At the r²SCAN+rVV10 level, the etch step CF4(g) → CF3 (on 3 Ti) + F (on 3 Ti) (CF4 breaking its C-F bond) on bare Ti(0001) (1.19 nm² cell) (remark: r2SCAN+rVV10's magnetism here may be an artefact) shows a zero-point energy contribution to the activation energy from the adsorbed state of -0.06 eV, a zero-point contribution to the energy of the transition state above the separated reactants of -0.06 eV, a zero-point energy correction to the pre-reaction adsorption energy of 0.01 eV and a ΔZPE of reaction (separated reactants → product) of -0.09 eV.
According to LC-ωPBE-D3(BJ)/SMD//B3LYP-D4, the aqueous cleavage of the Ti-N bond of Ti(NH2)3-NHTi(NH2)3 (a cluster model of a nitrogen-rich nitride of Ti) by water (extra explicit H2O: 3, medium: pure water, reaction: hydrolysis) (remark: this method missed its lab check; includes the metal's uptake of water; the metal may hold too few waters; forms with a further bridge, which can be much lower, were left out) has a Gibbs free energy of association of the separated reactants into the reactant complex at 25 °C of -367.0 kJ mol⁻¹, a ΔG(separated reactants → TS) at 25 °C for Ti–N rupture of -335.1 kJ mol⁻¹ and a Gibbs energy ΔG of the post-reactive complex relative to the reactants at infinite separation (25 °C) of -401.2 kJ mol⁻¹.
According to ωB97M-V//r²SCAN+rVV10, the reaction Al* + F* + SiBr4(g) → AlBr* + SiFBr3(g) at a top Al atom (originally bonded to 2 O and 2 F) on amorphous Al2O3 with 7.2 F per nm² (1.11 nm² cell) (remark: not checked against measurements; one patch of a glass that a learned potential made; the surface is metastable, as it has a lower form) has a reaction energy ΔE for taking up the ligand of -0.33 eV.
At the ωB97M-V//PBE0-D3(BJ) level, gaseous FeCpCl(CO)2 shows a ground-spin-state multiplicity of 1.
At the CCSD(T)//ωB97X-D3(BJ) level, the gas-phase dissociative electron attachment e⁻ + Si(iBu)Cl2 → SiCl2⁻ + iBu (remark: not checked against measurements) shows a 0 K thermochemical threshold energy of 0.78 eV.
According to hybrid DFT (HSE06), sulfur in an interstitial position in bixbyite diindium trioxide (Ia$\bar{3}$) (at the lowest point of the migration energy curve) (remark: a rival form or path lies close; not checked against measurements) has a lowest principal value of the force dipole tensor at defect charge q = +2, Fermi level at the top of the valence band (positive when it dilates the crystal) of 14.1 eV, a middle eigenvalue of the elastic dipole tensor, charge state +2, E$_{F}$ at the valence band maximum (positive for lattice expansion) of 23.4 eV and a largest principal value of the elastic dipole tensor in charge state +2 with the Fermi level at the VBM (positive for lattice expansion) of 28.0 eV.
At the r²SCAN+rVV10 level, initially bare Al(110), after adsorbing 2.2 N per nm² (0.90 nm² cell) (remark: a rebuilt layer, which a real surface needn't reach; from a provisional projection) shows an average N-Al ICOHP for added N bonded to 4 Al (at least one of them more than 0.6 Å above the N) of -5.11 eV and a mean nitrogen–aluminum bond order from ICOBI for added nitrogen that is 4-fold coordinated by aluminum and sits over 0.6 Å below at least one of those atoms of 0.58.
At the r²SCAN+rVV10 level, a regular silicon-silicon bond close to the Si(001)/nitrided SiO$_{2}$ interface (1.2 Å into the Si from interface 1, total charge 0, reaction: Si-Si + NH3 → Si-NH2 + H-Si) (remark: one path at one site in one model; not checked against measurements) shows an E$_{TS}$ − E$_{IS}$ of 2.08 eV, a reverse barrier of 1.40 eV and an E$_{FS}$ − E$_{IS}$ of 0.68 eV.
At the r²SCAN+rVV10 with PBEsol's Born charges and ε∞ level, perovskite BaTiO3 with 2 La for Ba and 1 Ba vacancy in 8 formula units (lowest arrangement found, stress-free, space group Cm, pseudocubic axes a ≤ b ≤ c, single domain at 0 K and fixed strain) (remark: this method missed its lab check; functionals disagree on how polar it is; seems to include a switch that may be irreversible; the cell is polar, so this may be a frozen ferroelectric's response) shows an a-axis relative permittivity between −1 and +1 MV/cm of 257, a polarization change ΔP along a under 1 MV/cm applied in the dielectrically stiffer sense of 9.70 μC/cm², an energy storage density at 1 MV/cm along the a axis, in the stiffer sense of 4.16 J/cm³, a polarization change ΔP along a under 1 MV/cm applied in the dielectrically softer sense of 35.64 μC/cm² and a dielectric energy density under 1 MV/cm applied in the more polarizable sense along a of 4.72 J/cm³.
At the rev-vdW-DF2 level, solid Cu(hfac)2 (crystal of discrete molecules packed in P$\bar{1}$, 1 f.u. in the primitive cell) shows a density ρ of 2.278 g/cc and a lowest non-acoustic phonon frequency at the Gamma point of 22 cm^-1.
At the DFT-PBEsol level, a substrate-free layer, 1.19 nm thick, parallel to the (0001) plane of cobalt metal (Co) (P6$_{3}$/mmc) (6 ML thick) (remark: not checked against measurements) shows an E − E$_{bulk}$ per atom at 0 K of 0.274 eV/atom and a surface excess energy based on nominal area at 0 K of 2.52 J/m².
At the r²SCAN on HSE06 geometries level, the oxygen–hydrogen complex (O$_{i}$–H$_{i}$) in β-trisilicon tetranitride (charge 0, spin 1/2, about C1 symmetry, nucleus: Si with 4 N at 1.72 to 1.74 Å, 3.04 Å from the atom with the most spin) (remark: this charge is never the stable one; the isotropic part lacks core polarization) shows an isotropic part of the ²⁹Si hyperfine tensor of 2.78 MHz and a ²⁹Si anisotropic HFCC A$_{aniso}$ (A∥ = A$_{iso}$ + 2A_aniso) of -0.41 MHz.
According to a mean-field microkinetic model on rev-vdW-DF2 (worse than guessing on published processes), thermal ALD of RuAl on Al-terminated RuAl(100) from Ru(CO)5, then Al(C2H5)3 (doses: 10 Pa for 2 s then 100 Pa for 10 s, with 5 s purges) (remark: this model missed its lab check; growth from the precursor alone may be false; the model has no sink for the precursor's carbon, so any that stays limits growth; no growth of RuAl, with solid C favoured; that may be false, as this functional puts deposition too far uphill; the co-reactant alone keeps depositing its own metal) has a net growth per cycle (GPC) of Al at 200 °C of 0.00 atoms/nm² and a net growth per cycle (GPC) of Ru at 200 °C of 0.00 atoms/nm².
According to DFT (r2SCAN), a scandium dopant on a magnesium site in magnesium monoxide (MgO) has a shortest Sc–O bond length, q = +1 of 2.11 Å and a Δr(Sc) from the lattice site, q = +1 of 0.01 Å.
At the harmonic transition-state theory on RPBE//rev-vdW-DF2 level, Al(CH$_{3}$)BrCl_ads → Al(CH$_{3}$)Cl_ads + Br_ads on aluminum-terminated Al$_{3}$Ti(110) shows a 200 °C forward rate constant, log10(k/s⁻¹) of 11.2, a 300 °C forward rate constant, log10(k/s⁻¹) of 11.4, a 400 °C forward rate constant, log10(k/s⁻¹) of 11.6, a log10 of the backward rate constant in site⁻¹ s⁻¹ at 300 °C and unit coverages of 11.6 and a log10 of the reactive uptake coefficient per gas-surface collision at T = 300 °C of 0.0.
According to r²SCAN+rVV10, aniline adsorbed on hydroxylated monoclinic HfO2(-111), with 2.3 terminal OH, 2.3 bridging OH and 2.3 H2O per nm² (adsorbed without dissociation, 0.76/nm²) has a shortest N-Hf bond length between adsorbate and surface of 2.46 Å, a shortest hydrogen bond donated by the adsorbate's N-H group, H···O distance of 2.15 Å, a maximum adsorption-induced C–N bond length change of 0.033 Å and a maximum adsorption-induced N–H bond length change of 0.012 Å.